Simulation summary

## hydroxylated monoclinic HfO2 (001) facet with 7.6 μ-OH groups per nm², surface Hf atom (bonded to 6 O, and to O of the adsorbate; 1.1 Å below the adsorbate-free surface's top heavy atom) beside the adsorbed product of the step O-H* + MoO2Cl2 → O-MoO2Cl* + HCl, adsorbed at a surface density of 0.95 × 10¹⁴ per cm²
r2SCAN ΔSCF on r2SCAN+rVV10 geometries results
remark: its lab check passed, but had no case like this; its calibration, in a metal, may not carry over; the product may have lower forms; less sure for a transition metal in a compound
hafnium 4f7/2 ionisation energy referred to the adsorbate-free surface's vacuum level after calibration against a single measured line: 21.25 eV

## β-Si3N4(0001) with 6.0 NH2 and 6.0 NH per nm², Hf atom (in C12H30HfN3; bonded to 3 N, and to 2 N of the surface) of the adsorbed product of the step N-H* + Hf(NEt2)4 → N-Hf(NEt2)3* + HNEt2, coverage 0.67 per nm²
PBEsol ΔSCF on r2SCAN+rVV10 geometries results
remark: its lab check passed, but had no case like this; its calibration, in a metal, may not carry over; the product may have lower forms; less sure for a transition metal in a compound
hafnium 4f7/2 ionisation energy referred to the adsorbate-free surface's vacuum level after calibration against a single measured line: 19.02 eV

## SiO2 (amorphous, 4.1 surface OH per nm²), Hf atom (in C12H33HfN4; bonded to 4 N, and to 2 O of the surface) of reacted Hf(NEtMe)4 (turned into C12H33HfN4 (with H from the slab, on O)), adsorbed at a surface density of 0.69 × 10¹⁴ per cm²
r2SCAN ΔSCF on r2SCAN+rVV10 geometries results
remark: its lab check passed, but had no case like this; one small patch, and a learned potential made the glass; the surface is metastable, as it has a lower form; its calibration, in a metal, may not carry over; other products may be lower; less sure for a transition metal in a compound
hafnium 4f7/2 ionisation energy referred to the adsorbate-free surface's vacuum level after calibration against a single measured line: 20.27 eV